Simulation summary

InSbTe2Se, sheet
functional: PBEsol
remark: doubtful
EA: 5.12 eV

W2S3Se, sheet, on the lattice of Re2S3Se
functional: HSE06
remark: doubtful
EA: 3.71 eV

Bi2Sb2Se3TeS2, sheet
functional: HSE06@PBE
remark: doubtful
EA: 4.88 eV

MoV2O8, sheet, uniaxial strain of +1% parallel to the shortest primitive vector
functional: PBEsol
remark: doubtful
EA: 7.18 eV

W3S4Se2, sheet, in-plane strain: +1.5%, biaxial
functional: HSE06
remark: doubtful
EA: 3.52 eV

ScSbSeTe2, sheet
functional: LDA
remark: doubtful
EA: 5.27 eV

ordered AlTe0.25Se0.5S0.25, sheet
functional: r2SCAN
remark: doubtful
EA: 3.85 eV

Y2S3, sheet, at the lattice parameters of Y2Se3
functional: PBE
EA: 4.27 eV

Sn2GeMgO4, sheet, uniaxial strain of +1.6% parallel to the shortest primitive vector
functional: r2SCAN+rVV10
remark: doubtful
EA: 2.13 eV

GeCrTe3, sheet, in-plane strain: +1.2%, biaxial
functional: LDA
EA: 4.92 eV

PtSSe, sheet
functional: HSE06@PBE
remark: doubtful
EA: 4.64 eV

Bi2InSb3Te9, sheet
functional: HSE06@PBE
remark: doubtful
EA: 4.36 eV

WS2, sheet, in-plane strain: +1%, biaxial
functional: PBEsol
EA: 3.95 eV

PbO, sheet
functional: LDA
EA: 2.36 eV

MoS2, sheet, -1.6% uniaxial strain in its plane, at right angles to a shortest lattice vector
functional: HSE06
EA: 4.08 eV

ordered InSe0.75S0.25, sheet
functional: WC
remark: doubtful
EA: 4.48 eV

ordered HfSnTe0.5S1.5Se2, sheet, in-plane strain: +2%, biaxial
functional: PBE
EA: 5.63 eV

ordered Hg0.5Zn0.5Cl2, sheet, at the lattice parameters of HgZnBr4
functional: PBEsol
EA: 5.06 eV

Sb2SeTe2, sheet
functional: PBE
remark: doubtful
EA: 4.24 eV

ordered Zr0.5Ti0.5SnSe4, sheet, at the lattice parameters of ZrTiSn2S8
functional: LDA
EA: 5.24 eV

PdSeO3, sheet
functional: PBE
EA: 4.08 eV

MoSeTe, sheet
functional: PBE
EA: 3.86 eV

GaSb3SeTe5, sheet
functional: LDA
remark: doubtful
EA: 4.89 eV

MoTe2, sheet, in-plane strain: +2.4%, biaxial
functional: LDA
EA: 4.22 eV

BiSbSeTe2, sheet
functional: r2SCAN
remark: doubtful
EA: 4.75 eV

GeSe, sheet
functional: LAK
EA: 3.03 eV

ordered W0.5Mo0.5Se2, sheet
functional: PBEsol
EA: 3.81 eV

BiSbSe3, sheet
functional: HSE06
remark: doubtful
EA: 4.77 eV

ordered PbS0.5Se0.5, sheet, in-plane strain: +2%, biaxial
functional: HSE06@PBE
EA: 2.93 eV

ordered Sn0.75Ge0.25S0.25Se1.75, sheet, in-plane strain: +1%, biaxial
functional: HSE06+D3(BJ)
remark: doubtful
EA: 5.31 eV

CuTe2Cl, sheet
functional: HSE06
EA: 3.96 eV

AlFeP2S6, sheet, -2.4% uniaxial strain along a shortest lattice vector
functional: PBEsol
EA: 4.27 eV